Simulation summary

HISS+SOC predicts that Sn2HgLu (No. 129) has an electronic DOS in a window of about ±0.2 eV centered on the Fermi energy of 0.370 states/eV per atom. GGA-PBEsol predicts that TaRuCoGa (F-43m) (+2% biaxial strain in the (111) plane) has an electronic DOS in a window of about ±0.2 eV centered on the Fermi energy of 0.523 states/eV per atom, a mean Fermi velocity ⟨v_F⟩ of 2.712 10⁵ m/s, a spin polarization near the Fermi level of 58.70 %, a largest local spin magnetic moment μ_spin of 0.812 Bohr magnetons, an E_MCA (positive: easy axis, negative: easy plane) of 0.017 meV atom⁻¹ and a MAE density (easy axis if positive) of 0.195 MJ/m³. r²SCAN+SOC predicts that a freestanding sheet of SnNbSe4 (both in-plane lattice constants changed by +3%) has an electronic DOS in a window of about ±0.2 eV centered on the Fermi energy of 0.480 states/eV per atom. r²SCAN gives WCo2Si2 (No. 139) an electronic DOS in a window of about ±0.2 eV centered on the Fermi energy of 0.671 states/eV per atom.